compound & case & functional & remark & ⁷⁵As nuclear quadrupole coupling constant [MHz] & atomic spin population (Voronoi partitioning) [electrons] \\
\hline
ZB gallium arsenide & As vacancy defect paired with a Si dopant on an As site (Vac$_{As}$–Si$_{As}$), charge -1, spin 1/2, about C1 symmetry, nucleus: As with 4 Ga at 2.44 to 2.48 Å, 2.48 Å from the atom with the most spin & DD-PBE0 on HSE06 geometries & this charge is never the stable one & 29.9 & 0.060 \\